We ran r2SCAN meta-GGA on HfNiIrPt (Pmmm) and found that its stiffness coefficient c44 is 166 GPa, its stiffness coefficient c55 is 145 GPa and its stiffness coefficient c66 is 151 GPa.